Task: estimate the r2SCAN result for an O atom (bonded to 1 In and 2 Ga; 2.90 Å from the defect) at interstitial H (charge -1; as H on metal; nearest metals Ga at 1.6 Å, Zn at 2.3 Å, Zn at 2.5 Å, In at 3.1 Å and Ga at 3.1 Å) in InGaZnO4 (amorphous, quench rate = 270 K/ps) (remark: such values missed their lab check; a learned potential made the glass; usually not the lowest form at this charge).
Answer: quadrupole coupling C_Q of ¹⁷O 4.58 MHz and field-gradient asymmetry η 0.25

Task: estimate the LAK on r2SCAN geometries result for an O atom (bonded to 4 In at 2.11 to 2.35 Å) in amorphous-phase In2O3 (quenched structure 4, no defects) (remark: such values missed their lab check; a learned potential made the glass).
Answer: quadrupole coupling C_Q of ¹⁷O 2.92 MHz

Q: What does LAK on r2SCAN geometries give for an O atom (bonded to 2 In and 1 Ga; 2.92 Å from the defect) at an O vacancy (charge 0; the missing O was bonded to 3 In; nearest metals In at 1.6 Å, In at 2.0 Å, In at 2.2 Å, Ga at 3.0 Å and Zn at 3.2 Å) in amorphous 4:2:3 indium-gallium-zinc oxide (remark: such values missed their lab check; a learned potential made the glass)?
A: The quadrupole coupling C_Q of ¹⁷O is 3.93 MHz.

Q: What does HSE06 on r2SCAN geometries give for an O atom (bonded to 2 In and 1 Zn; 2.64 Å from the defect) at an O vacancy (charge 0; the missing O was bonded to 2 In and 2 Zn; nearest metals In at 1.6 Å, Zn at 1.8 Å, Zn at 2.1 Å, In at 2.3 Å and Ga at 3.7 Å) in amorphous 5:1:6 indium-gallium-zinc oxide (remark: such values missed their lab check; a learned potential made the glass)?
A: The quadrupole coupling C_Q of ¹⁷O is 5.65 MHz.

Q: What does LAK on r2SCAN geometries give for an O atom (bonded to 1 In and 3 Zn; 3.93 Å from the defect) at an O vacancy (charge +2; the missing O was bonded to 4 Zn; nearest metals Zn at 2.1 Å, Zn at 2.5 Å, Zn at 2.6 Å, Zn at 2.7 Å and Zn at 3.7 Å) in amorphous In-Zn oxide (In:Zn = 1:5) (remark: such values missed their lab check; a learned potential made the glass; includes a lasting rearrangement of the glass)?
A: The quadrupole coupling C_Q of ¹⁷O is 5.19 MHz.

Task: estimate the r2SCAN result for an O atom (bonded to 2 In and 1 Ga; 3.29 Å from the defect) at an O vacancy (charge 0; the missing O was bonded to 3 In; nearest metals In at 1.8 Å, In at 2.0 Å, In at 2.0 Å, Ga at 3.2 Å and In at 3.6 Å) in amorphous indium gallium oxide with an atomic In:Ga ratio of 1:1 (remark: such values missed their lab check; a learned potential made the glass).
Answer: quadrupole coupling C_Q of ¹⁷O 3.70 MHz and field-gradient asymmetry η 0.46

Q: What does HSE06 on r2SCAN geometries give for an O atom (bonded to 4 In; to 3 In without the defect; 3.73 Å from the defect) at an O vacancy holding one H (charge -1; as H on metal; the missing O was bonded to 2 In and 1 Ga; nearest metals In at 2.0 Å, In at 2.0 Å, In at 3.4 Å, In at 3.4 Å and In at 3.5 Å) in amorphous indium gallium oxide with an atomic In:Ga ratio of 3:1 (remark: such values missed their lab check; a learned potential made the glass; metals trap two of the electrons, and in HSE06 such forms are almost never as stable as charge +1)?
A: The quadrupole coupling C_Q of ¹⁷O is -1.37 MHz.

Task: estimate the r2SCAN result for an O atom (bonded to 1 In and 3 Ga at 1.85 to 2.29 Å) in amorphous indium gallium oxide with an atomic In:Ga ratio of 1:5 (quenched structure 2, no defects) (remark: such values missed their lab check; a learned potential made the glass).
Answer: quadrupole coupling C_Q of ¹⁷O -4.02 MHz and field-gradient asymmetry η 0.43